Within DFT (r2SCAN), the Y2TcRuBeB3 (010) surface in Pc is found to have an E_vac − EF of 4.09 eV.
Within DFT (r2SCAN), RuIr2ZnGa2SnGe in Pnn2 is found to have a volumetric mass density of 11.62 g/cm3, a signed distance to the hull of all other phases (positive above) of 68 meV per atom and a cohesive energy of 4.68 eV atom⁻¹.
MgHf3N4 in P63/mmc was studied in DFT (r2SCAN), where its theoretical energy band gap equals 0.00 eV.
the orthorhombic antiperovskite Ca3SiO (001) surface in Pnma was studied in DFT (r2SCAN), where its surface energy equals 0.84 J/m2.
Within r2SCAN+rVV10, SrSe3 in P-4 (temperature: 300) is found to have an isotropic average of the lattice thermal conductivity tensor at 300 K without isotopic disorder (phonon Boltzmann equation, r2SCAN meta-GGA) of 0.82 W/(m·K), a four-phonon (4ph) share of scattering among the phonons responsible for heat transport at 300 K from the Peierls–Boltzmann equation in r2SCAN of 7.5 % and a phonon mean free path at which the normalized cumulative κL reaches 0.5 (BTE with r2SCAN, T = 300 K) of 6.8 nm.
Within hybrid DFT (HSE06), Na2SrTa2Nb2O8 in Amm2 is found to have a ΔHf of -2.46 eV atom⁻¹.
Within BSE on r2SCAN, CsBiO3 in P63/mmc is found to have a linear dichroism in O K-edge XAS of 4.80 Mb and a BSE core-exciton binding energy of the first O K-edge peak of 1.5 eV.
Dy4Mg2ZrGeO12 in P-1 (gap: G0W0) was studied in derived from HSE06, and from the Bethe-Salpeter equation (on r2SCAN's bands, from G0W0's gap), with any spin-orbit correction, where its first bright exciton energy with spin-orbit correction equals 6.03 eV.